Simulation summary

Within r²SCAN+rVV10, Pt5Au4 (P-3m1, no. 164) (remark: the magnetic order is undecided) is found to have a net moment of 0.1 μB/atom.
Within r²SCANh, In24Al7SbP32 (P-43m, no. 215) is found to have a net moment of 0.0 μB/atom.
Within r²SCAN+rVV10, CaPb31Se32 (Pm-3m) is found to have a net moment of 0.0 μB/atom.
Ti2Rh3Cu (P4/mmm, no. 123) was studied in r²SCAN, where its net moment equals 0.0 μB/atom.
Ba5Ga5Sn (P-6m2) was studied in r²SCAN, where its net moment equals 0.0 μB/atom.
Y2Pd6Sn (P-3m1, no. 164) was studied in r²SCAN+rVV10, where its net moment equals 0.0 μB/atom.
Within r²SCAN, YRuB2 (Pnma) is found to have a net moment of 0.0 μB/atom.
Within MS2, Zr7Pt10 (Cmce, no. 64) is found to have a net moment of 0.0 μB/atom.
bismuth pyrostannate (Cc, no. 9) was studied in r²SCAN, where its net moment equals 0.0 μB/atom.
MnRuSn4 (I422) was studied in r²SCAN (remark: the magnetic order is undecided), where its net moment equals 0.6 μB/atom.
Within r²SCAN, Mg4HfN4 (P-1, no. 2) is found to have a net moment of 0.0 μB/atom.
Within r²SCANh, Cd8Ga7AlP8S8 (P1, no. 1) is found to have a net moment of 0.0 μB/atom.
Within r²SCAN+D4, β-tellurium(IV) oxide (Pbca, no. 61) is found to have a net moment of 0.0 μB/atom.
Ba2ZnF6 (I4/mmm, no. 139) was studied in r²SCAN, where its net moment equals 0.0 μB/atom.
HgZnPb2Sb4 (I-4, no. 82) was studied in r²SCAN+rVV10, where its net moment equals 0.0 μB/atom.
Within r²SCAN+rVV10, Cs2Mg3SnP4 (P-3m1, no. 164) is found to have a net moment of 0.0 μB/atom.
Within r²SCAN+rVV10, Tl2Re3Se6 (C2/c, no. 15) is found to have a net moment of 0.0 μB/atom.
Within r²SCAN, BiIn7V8O28 (C2, no. 5) (remark: the magnetic order is undecided) is found to have a net moment of 0.2 μB/atom.
Within r²SCAN, RhIr2 (Immm, no. 71) is found to have a net moment of 0.0 μB/atom.
Within r²SCAN, Dy3Rh2Ga9 (Immm, no. 71) (remark: 4f moments left out) is found to have a net moment of 0.0 μB/atom.
Sc2SeS2 (Immm, no. 71) was studied in HSE06, where its net moment equals 0.0 μB/atom.
Within r²SCAN+D4, cadmium telluromolybdate (P-42_1m, no. 113) is found to have a net moment of 0.0 μB/atom.
Th2AuGa3 (P-6m2, no. 187) was studied in r²SCAN, where its net moment equals 0.0 μB/atom.
pyrite iridium dioxide was studied in r²SCAN, where its net moment equals 0.2 μB/atom.